Simulation summary

polar o-phase (Pca21) Hf0.5Zr0.5O2 (111) film with 5 layers of metal ions and vacuum on both sides, polar axis c, Hf and Zr in alternate planes, at -3% biaxial strain, with 1 × (OH⁻ added on the positive face and H⁺ added on the negative face) per 43 Å² cell by r2SCAN+rVV10 (remark: not checked against measurements) → σ_xx of the identically strained bulk (x ∥ 6.93 Å in-plane lattice vector, tensile > 0) -12.90 GPa, σ_yy of the identically strained bulk (in-plane y ⊥ 6.93 Å lattice vector, tensile > 0) -14.96 GPa, magnitude of the in-plane shearing stress parallel to the cell's 6.93 Å side in a bulk crystal under identical strain 1.14 GPa, tensile surface stress along the 6.93 Å in-plane lattice vector (compression negative) 6.14 N/m, surface stress perpendicular to the 6.93 Å cell edge (tensile positive) 3.30 N/m, unsigned shear surface stress along the cell's 6.93 Å side 0.16 N/m